According to r²SCAN, Zn substituting for Rh at the Σ3 (112)[1-10] symmetric tilt grain boundary in CsCl-type RhAl (one solute atom per 0.87 nm²) (remark: not checked against measurements) has a segregation energy at the most stable site, relative to a substitutional site in bulk RhAl (negative = favorable segregation) of -1.09 eV.